DFT results

DFT-LDA gives NiFeB2(010) in Amm2 (7.0 Å film) a density of states within about 0.2 eV of the Fermi level of 0.641 states/eV per atom, a spin polarisation near the Fermi level of -27.45 % and a largest spin moment on one atom of 1.420 μB. GGA-PBEsol gives B1 hafnium carbide(001) (18.4 Å film) a density of states within about 0.2 eV of the Fermi level of 0.126 states/eV per atom. PW91 predicts that a (0001) film of VSi2 (about 8 Å thick) has a density of states within about 0.2 eV of the Fermi level of 0.647 states/eV per atom, a spin polarisation near the Fermi level of -6.95 % and a largest spin moment on one atom of 0.899 μB. DFT-LDA gives a thin (111)-oriented layer of rhodium metal (about 11 Å thick) a density of states within about 0.2 eV of the Fermi level of 1.537 states/eV per atom. GGA-PBE gives WSiC2(11-20) in R3m (9.3 Å film) a density of states within about 0.2 eV of the Fermi level of 0.402 states/eV per atom. r²SCAN gives the (0001) surface of Hg3Li in P63/mmc (12.0 Å film) (remark: doubtful) a density of states within about 0.2 eV of the Fermi level of 0.407 states/eV per atom. r²SCAN predicts that TiSiGe in F222 has a density of states within about 0.2 eV of the Fermi level of 0.337 states/eV per atom. GGA-PBEsol gives a thin (111)-oriented layer of diberyllium boride (about 11 Å thick, with Ti for the outermost Be) a density of states within about 0.2 eV of the Fermi level of 0.407 states/eV per atom, a spin polarisation near the Fermi level of 37.31 % and a largest spin moment on one atom of 0.512 μB. r²SCAN predicts that Sn2CuCo(10-10) in P-3m1 (6.9 Å film) has a density of states within about 0.2 eV of the Fermi level of 0.599 states/eV per atom. r²SCAN gives NiTiGeSi(100) in Pmn21 (7.7 Å film) a density of states within about 0.2 eV of the Fermi level of 0.473 states/eV per atom. GGA-PBE predicts that fct FePt(110) (7.6 Å film) has a density of states within about 0.2 eV of the Fermi level of 1.089 states/eV per atom, a spin polarisation near the Fermi level of -49.41 % and a largest spin moment on one atom of 3.087 μB. GGA-PBEsol predicts that VTa2(110) in I4/mmm (6.7 Å film) has a density of states within about 0.2 eV of the Fermi level of 1.304 states/eV per atom. r²SCAN+rVV10 predicts that a thin (100)-oriented layer of SnSrP (about 9 Å thick (on the ordered crystal's own axes), with Sb for the outermost Sn) has a density of states within about 0.2 eV of the Fermi level of 0.442 states/eV per atom. GGA-PBEsol predicts that Ni3Fe2Mn(110) in Pmmm (6.1 Å film) (remark: doubtful) has a density of states within about 0.2 eV of the Fermi level of 0.992 states/eV per atom. GGA-PBEsol predicts that a thin (010)-oriented layer of RbCs (about 13 Å thick (on the ordered crystal's own axes), with K for the outermost Cs) has a density of states within about 0.2 eV of the Fermi level of 0.989 states/eV per atom. r²SCAN+rVV10 predicts that a thin (100)-oriented layer of TiHfSi2 (about 7 Å thick (on the ordered crystal's own axes), with Nb for the outermost Ti) has a density of states within about 0.2 eV of the Fermi level of 0.609 states/eV per atom. AM05 gives the (100) surface of Y2Ni2Al in Immm (4.1 Å film) a density of states within about 0.2 eV of the Fermi level of 1.050 states/eV per atom. GGA-PBEsol gives a thin (110)-oriented layer of nickel monoaluminide (about 8 Å thick, with Cu for the outermost Al) a density of states within about 0.2 eV of the Fermi level of 0.523 states/eV per atom. r²SCAN gives Fe2LaGe2 in I4/mmm a density of states within about 0.2 eV of the Fermi level of 0.763 states/eV per atom. WC predicts that the (10-10) surface of CoNi in R-3m (5.6 Å film) has a density of states within about 0.2 eV of the Fermi level of 1.379 states/eV per atom, a spin polarisation near the Fermi level of -77.64 % and a largest spin moment on one atom of 1.833 μB. r²SCAN+D3(BJ) gives AgSe(110) in F-43m (19.0 Å film) a density of states within about 0.2 eV of the Fermi level of 0.851 states/eV per atom. GGA-PBE predicts that TaTiSi4(010) in P21/m (7.2 Å film) has a density of states within about 0.2 eV of the Fermi level of 0.421 states/eV per atom. PBEsol+D3(BJ) predicts that In2NAs in P3m1 has a density of states within about 0.2 eV of the Fermi level of 0.192 states/eV per atom and a mean Fermi velocity of 3.865 10⁵ m/s. DFT-LDA predicts that GeSi3C3Sn(11-20) in P3m1 (5.0 Å film) (remark: doubtful) has a density of states within about 0.2 eV of the Fermi level of 0.284 states/eV per atom.